Computed values

Task: estimate the r2SCAN result for the (010) surface of α-ZrSi (Pnma) (3.8 Å film).
Answer: WF 3.9 eV

Q: What does PBE give for the (11-20) surface of InGa4Sb5 (R3m) (4.5 Å film)?
A: The E_surf is 0.3 J m⁻².

Q: What does r2SCAN give for the (001) surface of WMo₂Si₆ (C222, no. 21) (13.2 Å slab) (remark: doubtful: it includes the strain energy of another functional's geometry)?
A: The E_surf is 2.0 J m⁻².

Task: estimate the SevenNet-0 (machine-learned potential) result for ordered Hf₀.₇₅Ti₀.₂₅O₂ (I-42m, no. 121).
Answer: formation enthalpy -3.4 eV atom⁻¹